formula; symmetry; case; functional; result
NiTe3; P2/m; -; r2SCAN+rVV10; cell volume per atom 24.6 Å³/atom
tetragonal As4NbO20Ta3; P4; -; r²SCAN; bulk modulus 72 GPa
orthorhombic BiLi5MgO16Sn5; C222_1; -; r²SCAN; cell volume per atom 11.9 Å³/atom
tetragonal Al19As20Sc; P-4; -; r²SCAN; bulk modulus 75 GPa
orthorhombic Ba2Lu2Se5; Cmc2_1; -; r²SCAN; "ρ 6.26 g cm⁻³; decomposition energy ΔE_d (compound minus competing phases) 60 meV atom⁻¹; cohesive energy 5.03 eV atom⁻¹"
trigonal N5Tb4Zr2; P-3m1; (01-12)-oriented surface; r²SCAN; work function Φ 2.74 eV
Ir2ZnSi; Fm-3m; -; r²SCAN; magnetic moment per atom 0.00 Bohr magnetons per atom
trigonal Ni2RuSi6; P-3m1; -; r²SCAN; bulk modulus 165 GPa